| Formula | Space group | Case | Functional | Remark | Result |
|---|---|---|---|---|---|
| ScInAlGaO6 | No. 146 | -2.25% (0001) biaxial strain | PBEsol | - | volume per atom 10 Å3/atom |
| HgCaSTe | No. 123 | P = 1.5 GPa | PBE | doubtful | DOS within ~0.2 eV of EF 0.174 states/eV per atom |
| CdF2 | P3121 | - | r2SCAN | - | ΔE (vs. P6222 phase) -156.9 meV per atom |
| YScNi2Ga10 | Pmmm | +4.5% shear strain between [100] and [001] | LDA | - | DOS within ~0.4 eV of EF 0.356 states/eV per atom; E_strain 4.543 meV per atom; σ_shear 2.261 GPa |
| Ni2AgGe | No. 225 | in the Ni2ZnGe lattice | RPBE | - | DOS within ~0.2 eV of EF 0.568 states/eV per atom; mean Fermi velocity ⟨vF⟩ 5.789 10⁵ m/s; max. atomic spin moment ms 0.000 μB |
| GeTe | P63/mmc | - | PBEsol | doubtful | DOS within ~0.2 eV of EF 0.121 states/eV per atom |
| MgFeF4 | No. 65 | -1.5% [001] uniaxial strain | PBE+U | - | max. atomic spin moment ms 3.814 μB; E_strain 1.075 meV per atom; uniaxial stress (tension positive) -1.717 GPa |
| ScInGaN3 | No. 156 | -2.4% (10-10) biaxial strain | PBEsol | - | effective mass of electrons 0.40 m_e |
| ordered GeSe0.5Te0.5 | No. 123 | P = 1 GPa | LDA | - | calculated band gap Eg 0.0 eV |
| ordered AlP0.25As0.75 | No. 25 | - | PBE | - | effective mass of electrons 0.30 m_e |
| berlinite aluminum phosphate | - | P = 15 GPa | PBE | - | volumetric strain -24.09 % |
| Mn3Ga | No. 11 | +0.5% (010) biaxial strain | SevenNet-l3i5 (machine-learned potential) | doubtful | E_strain 0.493 meV per atom; average in-plane stress (tensile positive) 1.292 GPa |